| Compound | Space group | Theory | Energy above the convex hull [meV per atom] | Atomisation energy per atom [eV per atom] | Calculated density [g/cm³] |
|---|---|---|---|---|---|
| indium β-alumina (InAl11O17) | - | DFT (r2SCAN) | 38 | 6.26 | 3.66 |
| CuGa2AsSe2 | I-4m2 | DFT (r2SCAN) | 12 | 3.44 | 5.45 |